MACE-MPA-0 (machine-learned potential) predicts that ZrTiPd (space group P4/nmm) (+0.8% biaxial strain in the (001) plane) has a lowest zone-center optical phonon frequency (negative if imaginary) of 76.70 cm^-1. MEAM (force field) predicts that Co₇Al (space group #225) (remark: without LO-TO splitting) has a highest-frequency Γ mode without LO–TO splitting of 312 cm^-1. vdW-DF3-opt2 predicts that Sc₄Au₆CuPd (space group #107) has a V/N of 17.6 Å³/atom. DFT (PBEsol) predicts that MgCd₄SeS₄ (space group #82) has a bulk modulus B of 58 GPa. MS-PBEl predicts that IrGe₂ (space group #191) has a N(E) within ~0.2 eV of EF of 0.794 states/eV per atom and an energy per atom referenced to the Fm3̄m structure of 807.5 meV per atom. PET-OMat-S (machine-learned potential) predicts that RuCu₈ (space group #139) has a formation enthalpy of 0.13 eV/atom. HSE06 hybrid DFT predicts that SrCu (space group #166) (-3% uniaxial strain along [0001], other dimensions held) has a calculated band gap of 0.00 eV. DFT (PBEsol) predicts that NaO₃ (space group #4) (-1% uniaxial strain along [001]) has a N(E) within ~0.2 eV of EF of 1.148 states/eV per atom. DFT (PBEsol) gives ordered Ba₀.₁₂₅Sr₀.₈₇₅Si₂ (space group #6) a V/N of 25.0 Å³/atom. SCAN0 gives CdInAlO₄ (space group #74) (on the lattice of MgInAlO4) a calculated band gap of 4.49 eV. DFT (PBEsol) gives rock-salt GaAs a calculated band gap of 0.00 eV. Experimentally, GaAs (zincblende, F-43m) has a band gap of 1.43 eV. r2SCAN meta-GGA predicts that Cu₂SnGeP₄ (space group #82) has a N(E) within ~0.2 eV of EF of 0.484 states/eV per atom.